Calculated properties

HSE06 gives O on N's site next to a vacancy of Al in wurtzite AlN [P63mc] (charge +1, spin 3/2, about Cs symmetry, nucleus: Al with 4 N at 1.87 to 1.89 Å, 1.89 Å from the atom with the most spin) (remark: a state with opposed spins is lower; the ground state is unsure) a quadrupole coupling eQVzz/h of ²⁷Al of 4.04 MHz, a field-gradient asymmetry η of 0.09, a net spin on the atom (in its Voronoi cell) of 0.000 electrons, a net s spin on the atom (in its PAW sphere) of -0.003 electrons, a net p spin on the atom (in its PAW sphere) of -0.006 electrons and a net d spin on the atom (in its PAW sphere) of 0.004 electrons.

HSE06 gives a Ge substitutional on Al in alpha-alumina (charge 0, spin 1/2, about C3 symmetry, nucleus: Al with 6 O at 1.84 to 1.98 Å, 2.85 Å from the atom with the most spin, mean of 3 alike) (remark: this charge is never the stable one) a quadrupole coupling eQVzz/h of ²⁷Al of 1.95 MHz, a field-gradient asymmetry η of 0.76, a net spin on the atom (in its Voronoi cell) of -0.001 electrons and a net p spin on the atom (in its PAW sphere) of -0.001 electrons.

HSE06 gives Al on Si's site next to interstitial Fe in diamond cubic Si [Fd-3m] (charge +1, spin 2, about Cs symmetry, nucleus: Al with 4 Si at 2.37 to 2.51 Å and 1 Fe at 2.45 Å, part of the defect, 2.45 Å from the atom with the most spin) a quadrupole coupling eQVzz/h of ²⁷Al of -14.9 MHz, a field-gradient asymmetry η of 0.43, a net spin on the atom (in its Voronoi cell) of 0.080 electrons, a net s spin on the atom (in its PAW sphere) of -0.002 electrons, a net p spin on the atom (in its PAW sphere) of 0.024 electrons and a net d spin on the atom (in its PAW sphere) of 0.002 electrons.

DD-PBE0 on HSE06 geometries gives an interstitial H atom paired with an Al substitutional on Si in disilicon dinitride oxide (Si2N2O) [Cmc2_1] (charge +1, spin 1/2, about C1 symmetry, nucleus: Al with 1 O at 1.68 Å and 3 N at 1.78 to 1.93 Å, part of the defect, 1.88 Å from the atom with the most spin) (remark: the sign means little, as η is near 1) a quadrupole coupling eQVzz/h of ²⁷Al of -12.9 MHz.